{"formula": "NiAgSn2", "sg": "No. 164", "xc": "r2SCAN+rVV10", "mass per unit volume [g/cm3]": 8.60, "E_compound − E_competing phases [meV/atom]": 36, "cohesive energy (E_coh) [eV atom⁻¹]": 3.84, "electronic density of states at the Fermi level N(EF) [per eV per atom]": 0.37}
{"formula": "Gd2S3-type yttrium(III) oxide", "sg": "No. 62", "xc": "the study of doping limits (r2SCAN, against HSE06's band edges)", "n-type dopability limit below the conduction-band minimum (CBM) [eV]": -0.76, "p-type dopability limit above the valence band edge [eV]": 0.96}
{"formula": "chalcopyrite BeSnAs2(101)", "xc": "r2SCAN+rVV10", "surface energy γ [J/m2]": 1.0}
{"formula": "monoclinic vanadium trioxide(010)", "xc": "r2SCAN+U", "surface energy γ [J/m2]": 1.6}
{"formula": "Ba2Cu2HfSe5", "sg": "No. 12", "xc": "DFT-HSE06", "valence-band Nv*K* at the HSE06 level": 0.9, "hole mass mh along the lowest-mass direction with the HSE06 hybrid functional [m0]": 0.41, "largest principal hole effective mass (HSE06) [m0]": 1.14, "minimum vertical separation between the two highest valence bands near the VBM (HSE06) [eV]": 0.12, "assured hole Fermi surface complexity factor (HSE06)": 0.9, "assured HSE06 hole DOS effective mass [m0]": 0.55}
{"formula": "As2TeSe2", "sg": "C2/m", "xc": "DFT-r2SCAN", "high-frequency dielectric constant ε∞ (r2SCAN)": 17.57}
{"formula": "ZrTi2O6", "sg": "P1", "case": "neutral Zr vacancy", "xc": "DFT-r2SCAN", "vacancy-induced change in total magnetic moment [μ_B]": 2}
{"formula": "Ba2Pd3", "sg": "No. 64", "xc": "DFT-r2SCAN", "net magnetization [Bohr magnetons per atom]": 0.0}